{"formula": "Pb3S2Se", "sg": "Immm", "xc": "LDA", "bulk modulus B_0 [GPa]": 63}
{"formula": "GaTa2Ge", "sg": "R3m", "xc": "PET-OMAD-S (machine-learned potential)", "bulk modulus B_0 [GPa]": 171}
{"formula": "ZnSnO3", "sg": "Amm2", "xc": "PBE0+SOC", "bulk modulus B_0 [GPa]": 88}
{"formula": "Mg2CdZnSe4", "sg": "P-4m2", "xc": "MACE-MPA-0 (machine-learned potential)", "bulk modulus B_0 [GPa]": 46}